Simulation summary

Within Stillinger-Weber (force field), HgZnS2 [P3m1] is found to have a modulus of rigidity (Hill average) of 28.08 GPa, an E$_{VRH}$ of 76.04 GPa, a single-crystal elastic constant C11 of 130.3 GPa, a single-crystal elastic constant C12 of 67.34 GPa, a single-crystal elastic constant C13 of 63.87 GPa and a single-crystal elastic constant C33 of 130.1 GPa.

W3MoTe8 [P-6m2] was studied in r²SCAN+rVV10, where its modulus of rigidity (Hill average) equals 31.74 GPa, its E$_{VRH}$ equals 75.37 GPa, its single-crystal elastic constant C11 equals 136.7 GPa, its single-crystal elastic constant C12 equals 28.52 GPa and its single-crystal elastic constant C13 equals 11.21 GPa.